DFT results

1. Mg14MnGa in P-6m2, neutral Mn-on-Mg antisite (next to 2 Ga and 10 Mg), 48-atom cell, from the pure elements: PBEsol defect formation enthalpy ΔHf 1.04 eV
2. Ag₂SnSiTe₄ in Fmm2, neutral native tin interstitial, 32-atom simulation cell, with respect to the elemental phases: PET-OMat-S (machine-learned potential) defect formation enthalpy ΔHf 0.85 eV
3. SrCaMgPAs in Cmc2₁, neutral calcium vacancy defect, 60-atom simulation cell, with respect to the elemental phases: PET-OMat-S (machine-learned potential) defect formation enthalpy ΔHf 3.47 eV
4. Y2MnCuC in P4/mmm, neutral Cu vacancy, 30-atom cell, from the pure elements: BEEF-vdW (remark: not the ground state; doubtful: it includes the strain energy of another functional's geometry) defect formation enthalpy ΔHf 1.22 eV
5. Ni-Ag-Cu compound NiAgCu₅ in I4mm, neutral silver vacancy defect, 35-atom simulation cell, with respect to the elemental phases: PET-MAD-S 1.6 (machine-learned potential) defect formation enthalpy ΔHf 0.46 eV
6. In₆GaPAs₆ in Imm2, neutral gallium on the arsenic site (site 4 of 6), 28-atom simulation cell, with respect to the elemental phases: r2SCAN+SOC (remark: doubtful: it includes the strain energy of another functional's geometry) defect formation enthalpy ΔHf 2.05 eV
7. tungsten molybdenum nitride WMo₅N₃ in P3m1, neutral nitrogen vacancy defect (site 3 of 3), 36-atom simulation cell, with respect to the elemental phases: r2SCAN defect formation enthalpy ΔHf 1.48 eV
8. In₃BN₄ in P4̄3m, neutral hydrogen at an interstitial site, 64-atom simulation cell, with respect to the elemental phases: PET-OMAD-S (machine-learned potential) defect formation enthalpy ΔHf -0.88 eV
9. Fe2Pt9Zn in P4/mmm, neutral Fe-on-Pt antisite (site 1 of 4), 48-atom cell, from the pure elements: r2SCAN defect formation enthalpy ΔHf -0.26 eV
10. strontium chromium oxide Sr₃Cr₂O₈ in R3̄m, neutral nitrogen at an interstitial site, 26-atom simulation cell, with respect to the elemental phases: r2SCAN-L (remark: doubtful: it includes the strain energy of another functional's geometry) defect formation enthalpy ΔHf 7.24 eV
11. calcium platinum boride CaPt₆B₂ in P3̄1m, neutral boron vacancy defect, 27-atom simulation cell, with respect to the elemental phases: r2SCAN+SOC (remark: doubtful: it includes the strain energy of another functional's geometry) defect formation enthalpy ΔHf 1.95 eV
12. ScV4Al8 in I4/mmm, neutral Al vacancy (12-fold site), 26-atom cell, from the pure elements: WC (remark: doubtful: it includes the strain energy of another functional's geometry) defect formation enthalpy ΔHf 3.06 eV
13. lanthanum cadmium aluminum sulfide La₃CdAlS₇ in P6₃, neutral native aluminum interstitial, 24-atom simulation cell, with respect to the elemental phases: r2SCAN+SOC (remark: doubtful: it includes the strain energy of another functional's geometry) defect formation enthalpy ΔHf 2.71 eV
14. IrNi5 in Amm2, neutral Ir vacancy, 36-atom cell, Ni-rich: r2SCAN+rVV10 defect formation enthalpy ΔHf 1.67 eV
15. lithium barium antimonide LiBaSb in P6₃/mmc, neutral antimony vacancy defect, 24-atom simulation cell, with respect to the elemental phases: GAM (remark: doubtful) defect formation enthalpy ΔHf 2.68 eV
16. Pb7S5Se2 in I4/mmm, neutral S vacancy (site 1 of 3), 28-atom cell, from the pure elements: PBEsol defect formation enthalpy ΔHf 2.06 eV
17. GaAl3P2As2 in Cmm2, neutral P-on-As antisite, 32-atom cell, from the pure elements: WC (remark: doubtful: it includes the strain energy of another functional's geometry) defect formation enthalpy ΔHf -0.29 eV
18. magnesium beryllium zinc oxide MgBeZn₂O₄ in I4̄2m, neutral beryllium on the magnesium site, 40-atom simulation cell, with respect to the elemental phases: r2SCAN defect formation enthalpy ΔHf 0.60 eV
19. copper gallium oxide CuGa₅O₈ in F4̄3m, neutral oxygen vacancy defect (next to 1 Cu and 3 Ga), 28-atom simulation cell, with respect to the elemental phases: SevenNet-l3i5 (machine-learned potential) defect formation enthalpy ΔHf 3.89 eV
20. Ti6Al2O in Fm-3m, neutral Al vacancy, 36-atom cell, from the pure elements: PBEsol defect formation enthalpy ΔHf 4.15 eV
21. Ag-Al compound Ag₇Al in P1̄, neutral hydrogen at an interstitial site, Ag-rich limit, 24-atom supercell: r2SCAN+D3(BJ) defect formation enthalpy ΔHf 0.78 eV
22. ordered In₀.₅Ga₀.₅As in R3, neutral arsenic vacancy defect (site 1 of 4), 32-atom simulation cell, with respect to the elemental phases: PBEsol (remark: doubtful) defect formation enthalpy ΔHf 2.34 eV
23. Mo-Rh compound MoRh₂ in Cmcm, neutral rhodium vacancy defect (next to 6 Mo and 6 Rh), Rh-rich limit, 36-atom supercell: PBEsol defect formation enthalpy ΔHf 2.88 eV
24. Mn₂RuC₆N₆ in P3̄1m, neutral nitrogen vacancy defect, 30-atom simulation cell, with respect to the elemental phases: PET-OMat-S (machine-learned potential) defect formation enthalpy ΔHf 3.75 eV
25. Tb-Ru-Ga compound TbRuGa₃ in Pm3̄m, neutral ruthenium vacancy defect, 30-atom simulation cell, with respect to the elemental phases: PBEsol defect formation enthalpy ΔHf 2.25 eV
26. CaCdPH in P6₃mc, neutral hydrogen vacancy defect, 32-atom simulation cell, with respect to the elemental phases: PBEsol defect formation enthalpy ΔHf 0.77 eV
27. Ba2CrNbO6 in Fm-3m, neutral O vacancy, 40-atom cell, from the pure elements: HSE06 (remark: not the ground state; doubtful: it includes the strain energy of another functional's geometry) defect formation enthalpy ΔHf 5.55 eV
28. ordered GaAs₀.₂₅Sb₀.₇₅ in P4̄m2, neutral native arsenic interstitial, 32-atom simulation cell, with respect to the elemental phases: r2SCAN defect formation enthalpy ΔHf 2.86 eV
29. Rh-Pt-Ni-Al compound RhPtNiAl₃ in P4mm, neutral nitrogen at an interstitial site, 24-atom simulation cell, with respect to the elemental phases: MACE-MPA-0 (machine-learned potential) (remark: doubtful) defect formation enthalpy ΔHf 0.68 eV
30. ordered GaP₀.₅Sb₀.₅ in P1, neutral gallium vacancy defect (site 3 of 4), 32-atom simulation cell, with respect to the elemental phases: r2SCAN+SOC (remark: doubtful: it includes the strain energy of another functional's geometry) defect formation enthalpy ΔHf 2.49 eV
31. magnesium cadmium zinc oxide Mg₂Cd₃Zn₃O₈ in Pm, neutral native magnesium interstitial, 32-atom simulation cell, with respect to the elemental phases: optB88-vdW (remark: doubtful: it includes the strain energy of another functional's geometry) defect formation enthalpy ΔHf -0.60 eV
32. calcium rhodium germanide CaRhGe₂ in C2/m, neutral germanium vacancy defect (site 3 of 3), 32-atom simulation cell, with respect to the elemental phases: WC (remark: doubtful: it includes the strain energy of another functional's geometry) defect formation enthalpy ΔHf 2.01 eV